According to HSE, As2GaN3 in P3m1, trigonal (remark: doubtful: it relaxed to a cell whose proportions differ from the given one's by over 8%) has a calculated band gap of 1.0 eV. At the LDA+SOC level, intermetallic NbTa4Mo in P3m1, trigonal shows a calculated band gap of 0.0 eV.